We ran r²SCAN+rVV10 on polar orthorhombic (Pca21) Hf0.5Zr0.5O2 with Mg on 3.12% of the cation sites and compensating vacancies on 1.56% of the O sites ((001) film at +2% biaxial strain, one quasi-random Zr16Hf15MgO63 cell, uniform polarization reversal with oxygen crossing the cation planes, through Pbcm) (remark: this method missed its lab check; real films switch at far lower fields) and found that its intrinsic E_c from the steepest slope of the path (forward) is 15.1 MV/cm and its backward-switching intrinsic E_c, from the steepest gradient of the energy–polarization path is 15.2 MV/cm.
We ran DFT (PBEsol) on polar Pca2₁ ZrO2 with cation-site fractions of 12.5% In and 12.5% Ta (zero external stress, single Zr24In4Ta4O64 SQS cell, concerted ferroelectric switching via tetragonal geometry) (remark: the same calculation in r2SCAN+rVV10 missed its lab check; real films switch at far lower fields) and found that its intrinsic E_c from the steepest slope of the path (forward) is 8.1 MV/cm and its backward-switching intrinsic E_c, from the steepest gradient of the energy–polarization path is 13.8 MV/cm.
When polar o-Hf0.5Zr0.5O2 with 6.25% of the cations replaced by Gd and 1.56% of the O sites left vacant as compensation ((111) epitaxial film, biaxial strain of 0%, alloy modelled by one Hf15Zr15Gd2O63 SQS, spatially uniform switching by oxygen transit through the metal planes, via Pbcm) is calculated with DFT (PBEsol) (remark: the same calculation in r2SCAN+rVV10 missed its lab check; real films switch at far lower fields), the intrinsic E_c from the steepest slope of the path (forward) is 17.7 MV/cm and the backward-switching intrinsic E_c, from the steepest gradient of the energy–polarization path is 16.8 MV/cm.
When polar o-Hf0.5Zr0.5O2 with 6.25% of the cations replaced by Ga and 1.56% of the O sites left vacant as compensation ((111) epitaxial film, biaxial strain of +2%, alloy modelled by one Hf15Zr15Ga2O63 SQS, spatially uniform switching by oxygen transit through the metal planes, via Pbcm) is calculated with DFT (PBEsol) (remark: the same calculation in r2SCAN+rVV10 missed its lab check; real films switch at far lower fields), the intrinsic E_c from the steepest slope of the path (forward) is 16.1 MV/cm and the backward-switching intrinsic E_c, from the steepest gradient of the energy–polarization path is 16.0 MV/cm.
When wurtzite-type GaN doped with beryllium on 8.33% of the cation sites and oxygen on 8.33% of the anion sites (stress-free, one Ga44Be4N44O4 SQS, homogeneous ferroelectric reversal along the path through the layered-hexagonal nonpolar reference) is calculated with DFT (r2SCAN) (remark: the same calculation in r2SCAN+rVV10 missed its lab check; real films switch at far lower fields), the intrinsic E_c from the steepest slope of the path (forward) is 36.1 MV/cm and the backward-switching intrinsic E_c, from the steepest gradient of the energy–polarization path is 36.5 MV/cm.
When La-doped wurtzite GaN with La on 16.7% of cation sites ((0001) epitaxial film, biaxial strain of +3%, alloy modelled by one Ga40La8N48 SQS, spatially uniform P reversal passing through hexagonal BN-like layers) is calculated with DFT-LDA (remark: the same calculation in r2SCAN+rVV10 missed its lab check; real films switch at far lower fields), the intrinsic E_c from the steepest slope of the path (forward) is 31.3 MV/cm and the backward-switching intrinsic E_c, from the steepest gradient of the energy–polarization path is 31.3 MV/cm.
We ran DFT (PBEsol) on HfO2 (Pca2₁) doped with Ce at 6.25% of the cation sublattice (zero external stress, single Hf30Ce2O64 SQS cell, concerted ferroelectric switching via tetragonal geometry) (remark: the same calculation in r2SCAN+rVV10 missed its lab check; real films switch at far lower fields) and found that its intrinsic E_c from the steepest slope of the path (forward) is 15.8 MV/cm and its backward-switching intrinsic E_c, from the steepest gradient of the energy–polarization path is 15.4 MV/cm.
When polar orthorhombic Hf0.5Zr0.5O2 with both Ge substitution (6.25% of cation sites) and uncompensated O-site vacancies (1.56% of O sites) (fully relaxed, one Hf15Zr15Ge2O63 SQS, uniform shift-across (SA) switching path through Pbcm, O passing through the cation planes) is calculated with DFT (PBEsol) (remark: the same calculation in r2SCAN+rVV10 missed its lab check; real films switch at far lower fields), the intrinsic E_c from the steepest slope of the path (forward) is 14.6 MV/cm and the backward-switching intrinsic E_c, from the steepest gradient of the energy–polarization path is 14.4 MV/cm.
When polar o-HfO2 with 3.12% of the cations replaced by Ba and 1.56% of the O sites left vacant as compensation ((111) film with ε_xx = ε_yy = -3% in the film plane, one Hf31BaO63 SQS supercell, all polar units switched together via the tetragonal phase) is calculated with DFT (PBEsol) (remark: the same calculation in r2SCAN+rVV10 missed its lab check; the tetragonal structure is no minimum here, so the path may pass by others; real films switch at far lower fields), the intrinsic E_c from the steepest slope of the path (forward) is 27.0 MV/cm and the backward-switching intrinsic E_c, from the steepest gradient of the energy–polarization path is 16.5 MV/cm.
When Ca and Ti co-doped wurtzite AlN (16.7% and 16.7% of cation sites, respectively) (stress-free, one Al32Ca8Ti8N48 SQS, homogeneous ferroelectric reversal along the path through the layered-hexagonal nonpolar reference) is calculated with DFT (PBEsol) (remark: the same calculation in r2SCAN+rVV10 missed its lab check; real films switch at far lower fields), the intrinsic E_c from the steepest slope of the path (forward) is 18.4 MV/cm and the backward-switching intrinsic E_c, from the steepest gradient of the energy–polarization path is 16.2 MV/cm.
We ran r²SCAN+rVV10 on polar orthorhombic (Pca21) Hf0.5Zr0.5O2 with V on 12.5% of the cation sites and N on 6.25% of the anion sites (zero external stress, single Hf14Zr14V4O60N4 SQS cell, concerted ferroelectric switching via tetragonal geometry) (remark: this method missed its lab check; the tetragonal structure is distorted; real films switch at far lower fields) and found that its intrinsic E_c from the steepest slope of the path (forward) is 31.1 MV/cm and its backward-switching intrinsic E_c, from the steepest gradient of the energy–polarization path is 20.5 MV/cm.
We ran DFT (r2SCAN) on wurtzite-structure AlN with an overall cation-site Sc fraction of 16.7% and the dopants placed only in every other basal plane (homogeneous ferroelectric switching via the layered hexagonal (h-BN-like) state, Al40Sc8N48 supercell, zero external stress) (remark: the same calculation in r2SCAN+rVV10 missed its lab check; real films switch at far lower fields) and found that its intrinsic E_c from the steepest slope of the path (forward) is 24.3 MV/cm and its backward-switching intrinsic E_c, from the steepest gradient of the energy–polarization path is 24.1 MV/cm.
When polar o-Hf0.5Zr0.5O2 with 6.25% of the cations replaced by La and 1.56% of the O sites left vacant as compensation ((111) epitaxial film, biaxial strain of +3%, alloy modelled by one Hf15Zr15La2O63 SQS, spatially uniform switching by oxygen transit through the metal planes, via Pbcm) is calculated with r²SCAN+rVV10 (remark: this method missed its lab check; real films switch at far lower fields), the intrinsic E_c from the steepest slope of the path (forward) is 17.9 MV/cm and the backward-switching intrinsic E_c, from the steepest gradient of the energy–polarization path is 16.3 MV/cm.
When Mg-doped wurtzite ZnO with Mg on 16.7% of cation sites ((0001) epitaxial film, biaxial strain of 0%, alloy modelled by one Zn40Mg8O48 SQS, spatially uniform P reversal passing through hexagonal BN-like layers) is calculated with r²SCAN+rVV10 (remark: this method missed its lab check; real films switch at far lower fields), the intrinsic E_c from the steepest slope of the path (forward) is 25.9 MV/cm and the backward-switching intrinsic E_c, from the steepest gradient of the energy–polarization path is 25.9 MV/cm.
We ran r²SCAN+rVV10 on polar o-ZrO2 with 3.12% of the cations replaced by Be and 1.56% of the O sites left vacant as compensation (zero external stress, single Zr31BeO63 SQS cell, concerted ferroelectric switching via tetragonal geometry) (remark: this method missed its lab check; real films switch at far lower fields) and found that its intrinsic E_c from the steepest slope of the path (forward) is 7.3 MV/cm and its backward-switching intrinsic E_c, from the steepest gradient of the energy–polarization path is 15.5 MV/cm.
When Gd-doped wurtzite Al0.83Sc0.17N with Gd on 4.17% of cation sites (stress-free, one Al38Sc8Gd2N48 SQS, homogeneous ferroelectric reversal along the path through the layered-hexagonal nonpolar reference) is calculated with DFT (r2SCAN) (remark: the same calculation in r2SCAN+rVV10 missed its lab check; real films switch at far lower fields), the intrinsic E_c from the steepest slope of the path (forward) is 23.3 MV/cm and the backward-switching intrinsic E_c, from the steepest gradient of the energy–polarization path is 23.2 MV/cm.
When polar Pca2₁ ZrO2 with cation-site fractions of 3.12% Gd and 3.12% Nb (zero external stress, single Zr30GdNbO64 SQS cell, concerted ferroelectric switching via tetragonal geometry) is calculated with r²SCAN+rVV10 (remark: this method missed its lab check; real films switch at far lower fields), the intrinsic E_c from the steepest slope of the path (forward) is 9.7 MV/cm and the backward-switching intrinsic E_c, from the steepest gradient of the energy–polarization path is 9.8 MV/cm.
We ran DFT (r2SCAN) on La-doped wurtzite Al0.75Sc0.25N with La on 8.33% of cation sites ((0001) epitaxial film, biaxial strain of +3%, alloy modelled by one Al32Sc12La4N48 SQS, spatially uniform P reversal passing through hexagonal BN-like layers) (remark: the same calculation in r2SCAN+rVV10 missed its lab check; real films switch at far lower fields) and found that its intrinsic E_c from the steepest slope of the path (forward) is 18.3 MV/cm and its backward-switching intrinsic E_c, from the steepest gradient of the energy–polarization path is 17.3 MV/cm.
When polar o-Hf0.5Zr0.5O2 with 12.5% of the cations replaced by Fe and 3.12% of the O sites left vacant as compensation (zero external stress, single Hf14Zr14Fe4O62 SQS cell, concerted ferroelectric switching via tetragonal geometry) is calculated with DFT-LDA (remark: the same calculation in r2SCAN+rVV10 missed its lab check; real films switch at far lower fields), the intrinsic E_c from the steepest slope of the path (forward) is 10.8 MV/cm and the backward-switching intrinsic E_c, from the steepest gradient of the energy–polarization path is 3.9 MV/cm.
We ran DFT (PBEsol) on B-doped wurtzite GaN with B on 16.7% of cation sites ((0001) epitaxial film, biaxial strain of +2%, alloy modelled by one Ga40B8N48 SQS, spatially uniform P reversal passing through hexagonal BN-like layers) (remark: the same calculation in r2SCAN+rVV10 missed its lab check; real films switch at far lower fields) and found that its intrinsic E_c from the steepest slope of the path (forward) is 36.2 MV/cm and its backward-switching intrinsic E_c, from the steepest gradient of the energy–polarization path is 35.6 MV/cm.
We ran DFT-LDA on ZrO2:Ce in the polar orthorhombic phase at 6.25% cation substitution, the dopants filling adjacent (010) cation planes in turn (shift-across path via Pbcm (O crosses the cation planes), homogeneous reversal, Zr30Ce2O64 cell, zero stress) (remark: the same calculation in r2SCAN+rVV10 missed its lab check; real films switch at far lower fields) and found that its intrinsic E_c from the steepest slope of the path (forward) is 14.0 MV/cm and its backward-switching intrinsic E_c, from the steepest gradient of the energy–polarization path is 14.0 MV/cm.
When polar orthorhombic (Pca21) HfO2 with La on 12.5% of the cation sites and F on 6.25% of the anion sites (stress-free, one quasi-random Hf28La4O60F4 cell, uniform polarization reversal through the tetragonal structure) is calculated with DFT (r2SCAN) (remark: the same calculation in r2SCAN+rVV10 missed its lab check; the tetragonal structure is distorted; real films switch at far lower fields), the intrinsic E_c from the steepest slope of the path (forward) is 16.8 MV/cm and the backward-switching intrinsic E_c, from the steepest gradient of the energy–polarization path is 9.2 MV/cm.
We ran r²SCAN+rVV10 on polar orthorhombic (Pca21) ZrO2 with Y on 6.25% of the cation sites and Nb on 6.25% of the cation sites ((001) film at 0% biaxial strain, one quasi-random Zr28Y2Nb2O64 cell, uniform polarization reversal with the polar and spacer layers swapping roles) (remark: this method missed its lab check; real films switch at far lower fields) and found that its intrinsic E_c from the steepest slope of the path (forward) is 8.1 MV/cm and its backward-switching intrinsic E_c, from the steepest gradient of the energy–polarization path is 9.1 MV/cm.
When Hf0.5Zr0.5O2 (Pca2₁) doped with Ce at 6.25% of the cation sublattice ((111) film with ε_xx = ε_yy = -2% in the film plane, one Hf15Zr15Ce2O64 SQS supercell, all polar units switched together via the tetragonal phase) is calculated with DFT (PBEsol) (remark: the same calculation in r2SCAN+rVV10 missed its lab check; real films switch at far lower fields), the intrinsic E_c from the steepest slope of the path (forward) is 8.9 MV/cm and the backward-switching intrinsic E_c, from the steepest gradient of the energy–polarization path is 9.9 MV/cm.
We ran DFT (r2SCAN) on Li and Ti co-doped wurtzite AlN (4.17% and 8.33% of cation sites, respectively) (stress-free, one Al42Ti4Li2N48 SQS, homogeneous ferroelectric reversal along the path through the layered-hexagonal nonpolar reference) (remark: the same calculation in r2SCAN+rVV10 missed its lab check; real films switch at far lower fields) and found that its intrinsic E_c from the steepest slope of the path (forward) is 23.4 MV/cm and its backward-switching intrinsic E_c, from the steepest gradient of the energy–polarization path is 23.4 MV/cm.
When Lu-doped wurtzite AlN with Lu on 16.7% of cation sites ((0001) epitaxial film, biaxial strain of -3%, alloy modelled by one Al40Lu8N48 SQS, spatially uniform P reversal passing through hexagonal BN-like layers) is calculated with DFT (PBEsol) (remark: the same calculation in r2SCAN+rVV10 missed its lab check; real films switch at far lower fields), the intrinsic E_c from the steepest slope of the path (forward) is 43.8 MV/cm and the backward-switching intrinsic E_c, from the steepest gradient of the energy–polarization path is 43.6 MV/cm.
We ran DFT (PBEsol) on Y-doped wurtzite AlN with Y on 8.33% of cation sites (stress-free, one Al44Y4N48 SQS, homogeneous ferroelectric reversal along the path through the layered-hexagonal nonpolar reference) (remark: the same calculation in r2SCAN+rVV10 missed its lab check; real films switch at far lower fields) and found that its intrinsic E_c from the steepest slope of the path (forward) is 24.4 MV/cm and its backward-switching intrinsic E_c, from the steepest gradient of the energy–polarization path is 24.3 MV/cm.
When polar orthorhombic (Pca21) HfO2 with Al on 3.12% of the cation sites and F on 1.56% of the anion sites (stress-free, one quasi-random Hf31AlO63F cell, uniform polarization reversal through the tetragonal structure) is calculated with DFT (PBEsol) (remark: the same calculation in r2SCAN+rVV10 missed its lab check; the tetragonal structure is distorted; real films switch at far lower fields), the intrinsic E_c from the steepest slope of the path (forward) is 19.5 MV/cm and the backward-switching intrinsic E_c, from the steepest gradient of the energy–polarization path is 18.9 MV/cm.
When polar Pca2₁ orthorhombic Hf0.5Zr0.5O2 (fully relaxed, one Hf16Zr16O64 SQS, uniform shift-across (SA) switching path through Pbcm, O passing through the cation planes) is calculated with r²SCAN+rVV10 (remark: this method missed its lab check; real films switch at far lower fields), the intrinsic E_c from the steepest slope of the path (forward) is 15.5 MV/cm and the backward-switching intrinsic E_c, from the steepest gradient of the energy–polarization path is 15.6 MV/cm.
We ran DFT (PBEsol) on polar o-HfO2 with 3.12% of the cations replaced by Mg and 1.56% of the O sites left vacant as compensation ((001) film with ε_xx = ε_yy = -2% in the film plane, one Hf31MgO63 SQS supercell, all polar units switched together via the tetragonal phase) (remark: the same calculation in r2SCAN+rVV10 missed its lab check; real films switch at far lower fields) and found that its intrinsic E_c from the steepest slope of the path (forward) is 15.3 MV/cm and its backward-switching intrinsic E_c, from the steepest gradient of the energy–polarization path is 13.6 MV/cm.
We ran DFT (PBEsol) on Lu-doped wurtzite AlN with Lu on 8.33% of cation sites ((0001) epitaxial film, biaxial strain of +3%, alloy modelled by one Al44Lu4N48 SQS, spatially uniform P reversal passing through hexagonal BN-like layers) (remark: the same calculation in r2SCAN+rVV10 missed its lab check; real films switch at far lower fields) and found that its intrinsic E_c from the steepest slope of the path (forward) is 18.8 MV/cm and its backward-switching intrinsic E_c, from the steepest gradient of the energy–polarization path is 18.7 MV/cm.
When polar o-HfO2 with 3.12% of the cations replaced by Sr and 1.56% of the O sites left vacant as compensation ((001) epitaxial film, biaxial strain of -2%, alloy modelled by one Hf31SrO63 SQS, spatially uniform switching by oxygen transit through the metal planes, via Pbcm) is calculated with DFT (PBEsol) (remark: the same calculation in r2SCAN+rVV10 missed its lab check; real films switch at far lower fields), the intrinsic E_c from the steepest slope of the path (forward) is 21.9 MV/cm and the backward-switching intrinsic E_c, from the steepest gradient of the energy–polarization path is 21.0 MV/cm.